Calculated properties

At the r2SCAN+rVV10 level, polar orthorhombic (Pca21) Hf0.5Zr0.5O2 with La on 6.25% of the cation sites, Ga on 6.25% of the cation sites and compensating vacancies on 3.12% of the O sites (stress-free, one quasi-random Hf14Zr14La2Ga2O62 cell) shows an effective coordination number (ECN) of Ga of 4.7, an average bond length lav of Ga of 1.956 angstrom, an effective coordination number (ECN) of O of 3.2 and an average bond length lav of O of 2.126 angstrom. According to r2SCAN+rVV10, wurtzite GaN with 16.7% Mg and 16.7% Si on the cation sublattice ((0001) film, in-plane biaxial strain -2%, a single quasi-random Ga32Mg8Si8N48 configuration) has an effective coordination number (ECN) of Ga of 3.9, an average bond length lav of Ga of 1.920 angstrom, an effective coordination number (ECN) of Mg of 3.9, an average bond length lav of Mg of 2.008 angstrom, an effective coordination number (ECN) of Si of 3.9 and an average bond length lav of Si of 1.759 angstrom. According to r2SCAN+rVV10, wurtzite GaN with 8.33% Be and 8.33% Si on the cation sublattice (fully relaxed, single Ga40Be4Si4N48 SQS) has an effective coordination number (ECN) of Ga of 3.9, an average bond length lav of Ga of 1.936 angstrom, an effective coordination number (ECN) of Be of 3.9, an average bond length lav of Be of 1.801 angstrom, an effective coordination number (ECN) of Si of 4.0 and an average bond length lav of Si of 1.776 angstrom. At the r2SCAN+rVV10 level, cubic (zinc blende) GaN with 12.5 cation% substitutional Mg and compensating N vacancies (4.17% of N sites) (fully relaxed, single Ga42Mg6N46 SQS) shows an effective coordination number (ECN) of Ga of 3.9, an average bond length lav of Ga of 1.939 angstrom, an effective coordination number (ECN) of Mg of 3.5, an average bond length lav of Mg of 2.014 angstrom, an effective coordination number (ECN) of N of 3.9 and an average bond length lav of N of 1.947 angstrom. At the r2SCAN+rVV10 level, wurtzite GaN:Ca (12.5% of cation sites) with compensating N vacancies (4.17% of N sites) (fully relaxed, single Ga42Ca6N46 SQS) shows an effective coordination number (ECN) of Ga of 3.9, an average bond length lav of Ga of 1.949 angstrom, an effective coordination number (ECN) of Ca of 3.3, an average bond length lav of Ca of 2.270 angstrom, an effective coordination number (ECN) of N of 3.8 and an average bond length lav of N of 1.961 angstrom. According to r2SCAN+rVV10, layered hexagonal (held flat) GaN with Mg on 25% of the cation sites and Si on 25% of the cation sites (stress-free, one quasi-random Ga24Mg12Si12N48 cell) has an effective coordination number (ECN) of Ga of 3.9, an average bond length lav of Ga of 1.959 angstrom, an effective coordination number (ECN) of Mg of 4.6, an average bond length lav of Mg of 2.087 angstrom, an effective coordination number (ECN) of Si of 3.8 and an average bond length lav of Si of 1.796 angstrom. At the r2SCAN+rVV10 level, O-deficient, Ga-doped monoclinic ZrO2 (P21/c), 6.25% of cation sites holding Ga and 1.56% of O sites empty for charge neutrality (on a (001) polar-phase template at +2% epitaxial strain, in its own energetically favored orientation, one Zr30Ga2O63 quasirandom configuration) shows an effective coordination number (ECN) of Ga of 5.0, an average bond length lav of Ga of 1.974 angstrom, an effective coordination number (ECN) of Zr of 6.5, an average bond length lav of Zr of 2.133 angstrom, an effective coordination number (ECN) of O of 3.3 and an average bond length lav of O of 2.126 angstrom. At the r2SCAN+rVV10 level, Li-Nb co-doped h-BN-like GaN (8.33% Li, 8.33% Nb of cation sites), constrained to be planar (fully relaxed, single Ga40Li4Nb4N48 SQS) shows an effective coordination number (ECN) of Ga of 3.7, an average bond length lav of Ga of 1.952 angstrom, an effective coordination number (ECN) of Li of 3.6, an average bond length lav of Li of 2.037 angstrom, an effective coordination number (ECN) of Nb of 4.1 and an average bond length lav of Nb of 1.976 angstrom.